Calculated properties

With r²SCAN, we obtain for CoAu8 (I4/mmm) (remark: not the ground state) a unit-cell parameter a of 8.782 Å, a c of 3.975 Å, a crystal density of 17.71 g cm⁻³, an average nearest-neighbour interatomic distance of 2.834 Å and a shortest interatomic distance of 2.820 Å.